{"formula": "LaAgW₂O₈ (silver lanthanum double tungstate)", "sg": "C2/m", "xc": "HSE06", "computed E_g^dir [eV]": 4.60, "computed band gap with SOC [eV]": 4.42, "computed E_g^dir (with SOC) [eV]": 4.54}